r2SCAN meta-GGA run on oxygen vacancy in a stack of (010)-oriented monoclinic ZrO2 between two TiN(001) electrodes, distance to the outermost electrode plane 9.9 Å, interface 2, in ZrO2 (monoclinic), coordination 3 Zr, sheet density 9.2×10¹³ cm⁻² (remark: one site in one model; not checked against measurements) finished: scavenging energy to move this site's O into the electrode (negative if favourable) (on an inner site of the electrode's N in its middle plane, which is pushed towards the interface or into it) = 7.98 eV